The (010) surface of SrSnS3 (space group Pnma) (5.8 Å film) was studied in PBE0@PBE, where its electron affinity equals 3.88 eV. Co substituting for Ni (site 1 of 2) in MnNi2TiO6 (space group R3) (1 in 8) was studied in GGA-PBE, where its net spin moment of the cell equals 5 μB and its largest spin moment on one atom equals 2.388 μB. V substituting for Mo in NbMoSe2Te2 (space group P3m1) (1 in 4) was studied in GGA-PBE (remark: doubtful: it includes the strain energy of another functional's geometry), where its substitution energy equals -0.10 eV. Within PBE+D3(BJ), SnW2MoS8 (space group P3m1) is found to have a lattice constant a of 3.257 Å and a lattice constant c of 24.04 Å. Within rSCAN, Ge₃C₅ (space group No. 215) is found to have a mean electron effective mass of 0.32 m_e. Within r²SCAN, the (0 1 0) surface of cotunnite-type CaH₂ (3.5 Å thick film) is found to have an ionization energy of 5.74 eV. La8O4SeS7 (space group Pm) was studied in GGA-PBEsol, where its hole mass (harmonic mean over directions) equals 0.944 m_e and its energy of mixing from La2OS2 and La2OSe2 in the Pnma structure equals -3.713 meV/atom. Within PET-MAD-S 1.6 (machine-learned potential), CsZnF3 (space group Pm-3m) is found to have a volume of 15.0 Å³/atom.